We ran scalar-relativistic Hartree-Fock on a free pair of neutral ruthenium and palladium atoms (lowest electronic state found, relative to the separated-atom limit) (remark: not checked against measurements) and found that its interaction energy at a separation of 0.35 Å is 8120.9 eV, its interaction energy at a separation of 0.4 Å is 5565.8 eV, its interaction energy at a separation of 0.45 Å is 3956.3 eV, its interaction energy at a separation of 0.5 Å is 2910.3 eV, its interaction energy at a separation of 0.6 Å is 1663.7 eV and its interaction energy at a separation of 0.7 Å is 968.3 eV.
We ran scalar-relativistic MP2 on an isolated pair of neutral Al and Ti atoms (lowest electronic state found, relative to the separate atoms) (remark: not checked against measurements) and found that its interaction energy at a separation of 0.45 Å is 867.0 eV, its interaction energy at a separation of 0.5 Å is 638.9 eV, its interaction energy at a separation of 0.6 Å is 375.7 eV, its interaction energy at a separation of 0.7 Å is 242.0 eV, its interaction energy at a separation of 0.9 Å is 109.2 eV and its interaction energy at a separation of 1 Å is 70.84 eV.
We ran scalar-relativistic r²SCAN on a free pair of neutral rhenium and lead atoms (lowest electronic state found, relative to the separated-atom limit) (remark: not checked against measurements) and found that its interaction energy at a separation of 0.45 Å is 8063.0 eV, its interaction energy at a separation of 0.5 Å is 5593.7 eV, its interaction energy at a separation of 0.6 Å is 2895.5 eV, its interaction energy at a separation of 0.7 Å is 1616.4 eV, its interaction energy at a separation of 0.8 Å is 943.1 eV and its interaction energy at a separation of 0.9 Å is 570.0 eV.
We ran scalar-relativistic Hartree-Fock on an isolated pair of neutral Y and Re atoms (lowest electronic state found, relative to the separate atoms) (remark: not checked against measurements; lacks spin-orbit coupling, which matters here) and found that its interaction energy at a separation of 1.1 Å is 143.1 eV, its interaction energy at a separation of 1.2 Å is 90.28 eV, its interaction energy at a separation of 1.3 Å is 57.40 eV, its interaction energy at a separation of 1.4 Å is 36.70 eV, its interaction energy at a separation of 1.5 Å is 23.74 eV and its interaction energy at a separation of 1.6 Å is 15.28 eV.
We ran scalar-relativistic r²SCAN on a free pair of neutral nitrogen and barium atoms (lowest electronic state found, relative to the separated-atom limit) (remark: not checked against measurements) and found that its interaction energy at a separation of 1.8 Å is -2.736 eV.
When an isolated pair of neutral Mo and Tl atoms (lowest electronic state found, relative to the separate atoms) is calculated with scalar-relativistic Hartree-Fock (remark: not checked against measurements), the interaction energy at a separation of 0.9 Å is 457.0 eV and the interaction energy at a separation of 1 Å is 288.3 eV.
When a free pair of neutral iridium and bismuth atoms (lowest electronic state found, relative to the separated-atom limit) is calculated with scalar-relativistic LDA (remark: not checked against measurements; lacks spin-orbit coupling, which matters here), the interaction energy at a separation of 1.2 Å is 155.8 eV, the interaction energy at a separation of 1.3 Å is 100.3 eV, the interaction energy at a separation of 1.4 Å is 63.84 eV, the interaction energy at a separation of 1.5 Å is 39.06 eV, the interaction energy at a separation of 1.6 Å is 22.64 eV and the interaction energy at a separation of 1.8 Å is 4.982 eV.
When a free pair of neutral oxygen and titanium atoms (lowest electronic state found, relative to the separated-atom limit) is calculated with scalar-relativistic PBE0 (remark: not checked against measurements), the interaction energy at a separation of 0.125 Å is 8871.2 eV, the interaction energy at a separation of 0.15 Å is 6498.1 eV, the interaction energy at a separation of 0.2 Å is 3765.4 eV, the interaction energy at a separation of 0.25 Å is 2342.4 eV, the interaction energy at a separation of 0.3 Å is 1549.6 eV and the interaction energy at a separation of 0.35 Å is 1082.0 eV.
When an isolated pair of neutral Ga and Te atoms (lowest electronic state found, relative to the separate atoms) is calculated with scalar-relativistic LDA (remark: not checked against measurements; the basis may hold a barely bound electron too tightly), the interaction energy at a separation of 0.4 Å is 4604.7 eV.
We ran scalar-relativistic LDA on a free pair of neutral selenium and silver atoms (lowest electronic state found, relative to the separated-atom limit) (remark: not checked against measurements) and found that its interaction energy at a separation of 0.3 Å is 9723.8 eV, its interaction energy at a separation of 0.35 Å is 6528.6 eV, its interaction energy at a separation of 0.4 Å is 4608.1 eV, its interaction energy at a separation of 0.45 Å is 3275.9 eV, its interaction energy at a separation of 0.5 Å is 2331.0 eV and its interaction energy at a separation of 0.6 Å is 1275.1 eV.
When an isolated pair of neutral Rb and Ru atoms (lowest electronic state found, relative to the separate atoms) is calculated with scalar-relativistic Hartree-Fock (remark: not checked against measurements), the interaction energy at a separation of 1.3 Å is 54.29 eV, the interaction energy at a separation of 1.4 Å is 36.35 eV, the interaction energy at a separation of 1.5 Å is 24.48 eV, the interaction energy at a separation of 1.6 Å is 16.71 eV, the interaction energy at a separation of 1.8 Å is 8.401 eV and the interaction energy at a separation of 2 Å is 4.743 eV.
When a free pair of neutral silver and tungsten atoms (lowest electronic state found, relative to the separated-atom limit) is calculated with scalar-relativistic r²SCAN (remark: not checked against measurements; lacks spin-orbit coupling, which matters here), the interaction energy at a separation of 1.8 Å is 6.088 eV, the interaction energy at a separation of 2 Å is 1.488 eV, the interaction energy at a separation of 2.2 Å is -0.514 eV and the interaction energy at a separation of 2.4 Å is -1.300 eV.
When a free pair of neutral fluorine and cesium atoms (lowest electronic state found, relative to the separated-atom limit) is calculated with scalar-relativistic PBE0 (remark: not checked against measurements), the interaction energy at a separation of 0.2 Å is 8859.2 eV, the interaction energy at a separation of 0.25 Å is 5455.0 eV, the interaction energy at a separation of 0.3 Å is 3612.2 eV, the interaction energy at a separation of 0.35 Å is 2519.6 eV, the interaction energy at a separation of 0.4 Å is 1798.7 eV and the interaction energy at a separation of 0.45 Å is 1300.4 eV.
We ran scalar-relativistic r²SCAN on a free pair of neutral yttrium and tin atoms (lowest electronic state found, relative to the separated-atom limit) (remark: not checked against measurements) and found that its interaction energy at a separation of 0.7 Å is 978.5 eV, its interaction energy at a separation of 0.8 Å is 586.4 eV, its interaction energy at a separation of 0.9 Å is 362.3 eV, its interaction energy at a separation of 1 Å is 233.3 eV, its interaction energy at a separation of 1.1 Å is 155.3 eV and its interaction energy at a separation of 1.2 Å is 105.3 eV.
We ran scalar-relativistic ωB97M-V on an isolated pair of neutral Zn and Pd atoms (lowest electronic state found, relative to the separate atoms) (remark: not checked against measurements) and found that its interaction energy at a separation of 2.2 Å is -0.795 eV.
We ran scalar-relativistic MP2 on a free pair of neutral oxygen and molybdenum atoms (lowest electronic state found, relative to the separated-atom limit) (remark: not checked against measurements) and found that its interaction energy at a separation of 0.7 Å is 212.8 eV, its interaction energy at a separation of 0.8 Å is 116.6 eV, its interaction energy at a separation of 0.9 Å is 63.81 eV, its interaction energy at a separation of 1 Å is 34.12 eV, its interaction energy at a separation of 1.1 Å is 16.94 eV and its interaction energy at a separation of 1.2 Å is 6.681 eV.
We ran scalar-relativistic r²SCAN on an isolated pair of neutral Y and Ta atoms (lowest electronic state found, relative to the separate atoms) (remark: not checked against measurements) and found that its interaction energy at a separation of 0.8 Å is 583.0 eV, its interaction energy at a separation of 0.9 Å is 357.3 eV and its interaction energy at a separation of 1 Å is 221.0 eV.
We ran scalar-relativistic CCSD(T) on an isolated pair of neutral Be and Ge atoms (lowest electronic state found, relative to the separate atoms) (remark: not checked against measurements) and found that its interaction energy at a separation of 0.35 Å is 736.9 eV, its interaction energy at a separation of 0.4 Å is 537.9 eV, its interaction energy at a separation of 0.45 Å is 399.8 eV, its interaction energy at a separation of 0.5 Å is 298.4 eV, its interaction energy at a separation of 0.6 Å is 168.6 eV and its interaction energy at a separation of 0.7 Å is 99.64 eV.
We ran scalar-relativistic r²SCAN on a free pair of neutral titanium and antimony atoms (lowest electronic state found, relative to the separated-atom limit) (remark: not checked against measurements) and found that its interaction energy at a separation of 0.6 Å is 1050.1 eV, its interaction energy at a separation of 0.7 Å is 610.1 eV, its interaction energy at a separation of 0.8 Å is 379.4 eV and its interaction energy at a separation of 0.9 Å is 248.8 eV.
We ran scalar-relativistic ωB97M-V on a free pair of neutral selenium and lutetium atoms (lowest electronic state found, relative to the separated-atom limit) (remark: not checked against measurements) and found that its interaction energy at a separation of 0.35 Å is 8345.3 eV, its interaction energy at a separation of 0.4 Å is 5649.9 eV, its interaction energy at a separation of 0.45 Å is 3965.7 eV, its interaction energy at a separation of 0.5 Å is 2855.0 eV, its interaction energy at a separation of 0.6 Å is 1519.4 eV and its interaction energy at a separation of 0.7 Å is 836.6 eV.
We ran scalar-relativistic PBE0 on a free pair of neutral tin and mercury atoms (lowest electronic state found, relative to the separated-atom limit) (remark: not checked against measurements) and found that its interaction energy at a separation of 0.4 Å is 8674.4 eV, its interaction energy at a separation of 0.45 Å is 6058.5 eV, its interaction energy at a separation of 0.5 Å is 4382.6 eV, its interaction energy at a separation of 0.6 Å is 2461.9 eV, its interaction energy at a separation of 0.7 Å is 1425.6 eV and its interaction energy at a separation of 0.8 Å is 849.3 eV.
When an isolated pair of neutral K and Kr atoms (lowest electronic state found, relative to the separate atoms) is calculated with scalar-relativistic LDA (remark: not checked against measurements), the interaction energy at a separation of 0.6 Å is 725.9 eV, the interaction energy at a separation of 0.7 Å is 454.6 eV, the interaction energy at a separation of 0.8 Å is 300.1 eV, the interaction energy at a separation of 0.9 Å is 201.8 eV, the interaction energy at a separation of 1 Å is 136.1 eV and the interaction energy at a separation of 1.1 Å is 93.43 eV.
When an isolated pair of neutral Mo and In atoms (lowest electronic state found, relative to the separate atoms) is calculated with scalar-relativistic MP2 (remark: not checked against measurements), the interaction energy at a separation of 1.5 Å is 30.67 eV, the interaction energy at a separation of 1.8 Å is 9.083 eV, the interaction energy at a separation of 2 Å is 3.652 eV, the interaction energy at a separation of 2.2 Å is 1.089 eV, the interaction energy at a separation of 2.4 Å is -0.092 eV and the interaction energy at a separation of 2.6 Å is -0.733 eV.
When a free pair of neutral iodine and tungsten atoms (lowest electronic state found, relative to the separated-atom limit) is calculated with scalar-relativistic CCSD(T) (remark: not checked against measurements; lacks spin-orbit coupling, which matters here), the interaction energy at a separation of 2 Å is 1.956 eV, the interaction energy at a separation of 2.2 Å is -1.457 eV and the interaction energy at a separation of 2.4 Å is -2.779 eV.
When a free pair of neutral strontium and iodine atoms (lowest electronic state found, relative to the separated-atom limit) is calculated with scalar-relativistic r²SCAN (remark: not checked against measurements), the interaction energy at a separation of 0.8 Å is 613.6 eV, the interaction energy at a separation of 0.9 Å is 390.5 eV, the interaction energy at a separation of 1 Å is 260.5 eV, the interaction energy at a separation of 1.1 Å is 179.4 eV, the interaction energy at a separation of 1.2 Å is 125.1 eV and the interaction energy at a separation of 1.3 Å is 87.90 eV.
We ran scalar-relativistic Hartree-Fock on a free pair of neutral helium and selenium atoms (lowest electronic state found, relative to the separated-atom limit) (remark: not checked against measurements) and found that its interaction energy at a separation of 0.7 Å is 57.67 eV, its interaction energy at a separation of 0.8 Å is 34.29 eV, its interaction energy at a separation of 0.9 Å is 20.78 eV, its interaction energy at a separation of 1 Å is 12.98 eV, its interaction energy at a separation of 1.1 Å is 8.470 eV and its interaction energy at a separation of 1.2 Å is 5.859 eV.
We ran scalar-relativistic CCSD(T) on a free pair of neutral arsenic and barium atoms (lowest electronic state found, relative to the separated-atom limit) (remark: not checked against measurements) and found that its interaction energy at a separation of 1.3 Å is 69.66 eV, its interaction energy at a separation of 1.4 Å is 47.47 eV, its interaction energy at a separation of 1.5 Å is 32.18 eV, its interaction energy at a separation of 1.8 Å is 9.540 eV, its interaction energy at a separation of 2 Å is 3.541 eV and its interaction energy at a separation of 2.2 Å is 0.611 eV.
We ran scalar-relativistic ωB97M-V on a free pair of neutral hydrogen and selenium atoms (lowest electronic state found, relative to the separated-atom limit) (remark: not checked against measurements) and found that its interaction energy at a separation of 0.6 Å is 47.24 eV, its interaction energy at a separation of 0.7 Å is 26.95 eV, its interaction energy at a separation of 0.8 Å is 14.48 eV, its interaction energy at a separation of 0.9 Å is 6.824 eV, its interaction energy at a separation of 1 Å is 2.175 eV and its interaction energy at a separation of 1.1 Å is -0.586 eV.
We ran scalar-relativistic r²SCAN on a free pair of neutral chromium and lanthanum atoms (lowest electronic state found, relative to the separated-atom limit) (remark: not checked against measurements; r2SCAN's free La atom has a configuration that isn't the lowest in CCSD(T)) and found that its interaction energy at a separation of 1 Å is 142.9 eV, its interaction energy at a separation of 1.1 Å is 88.53 eV, its interaction energy at a separation of 1.2 Å is 55.53 eV, its interaction energy at a separation of 1.3 Å is 33.99 eV, its interaction energy at a separation of 1.4 Å is 20.38 eV and its interaction energy at a separation of 1.5 Å is 11.75 eV.
We ran scalar-relativistic r²SCAN on a free pair of neutral manganese and cobalt atoms (lowest electronic state found, relative to the separated-atom limit) (remark: not checked against measurements) and found that its interaction energy at a separation of 0.6 Å is 563.6 eV and its interaction energy at a separation of 0.7 Å is 305.0 eV.
When a free pair of neutral titanium and zirconium atoms (lowest electronic state found, relative to the separated-atom limit) is calculated with scalar-relativistic LDA (remark: not checked against measurements), the interaction energy at a separation of 0.25 Å is 9205.5 eV, the interaction energy at a separation of 0.3 Å is 6091.0 eV, the interaction energy at a separation of 0.35 Å is 4153.8 eV, the interaction energy at a separation of 0.4 Å is 2857.7 eV, the interaction energy at a separation of 0.45 Å is 2040.2 eV and the interaction energy at a separation of 0.5 Å is 1500.5 eV.
When an isolated pair of neutral Ga and I atoms (lowest electronic state found, relative to the separate atoms) is calculated with scalar-relativistic LDA (remark: not checked against measurements), the interaction energy at a separation of 0.3 Å is 9816.9 eV, the interaction energy at a separation of 0.35 Å is 6617.6 eV, the interaction energy at a separation of 0.4 Å is 4664.7 eV, the interaction energy at a separation of 0.45 Å is 3286.3 eV, the interaction energy at a separation of 0.5 Å is 2356.1 eV and the interaction energy at a separation of 0.6 Å is 1309.5 eV.